* bare W(110) versus amorphous Si3N4 with 4.3 NH2 and 4.3 NH per nm², initial uptake of methoxo(methyl)bis(methylcyclopentadienyl)hafnium after the inhibitor trimethoxy(propyl)silane (100 Pa; a full layer wherever it stays), precursor at 10 Pa: transition-state theory on rev-vdW-DF2//r²SCAN+rVV10 (no better than guessing on published processes) (remark: this method missed its lab check on sticking probabilities; first steps on ideal surfaces, not a film's selectivity; one patch of a glass that a learned potential made; the slab has a lower form; this approach missed its lab check on selectivity) lg of the substrate-to-substrate uptake rate ratio, W(110) divided by Si3N4, T = 150 °C -8.2